First-principles data

Crystal, Symmetry, Case, Functional, Remark, Result
zinc-blende SiGe, "F-43m, #216", "Sn replacing Ge paired with interstitial F, chemically ordered alloy", HSE, Sn_Ge(0) can rearrange into a lower defect; F_i can rearrange into a lower defect, "association energy (Sn_{Ge} (q = 0) + F_{i} (q = -1) → (Sn_{Ge}-F_{i}) (q = -1), positive = bound) 0.04 eV"
CaBiO2Cl, P21/m, "Cl migration by the vacancy mechanism, charge: -1, path: the easiest that leads in all three directions", r2SCAN on a learned potential's paths, -, E_m (3D) 4.76 eV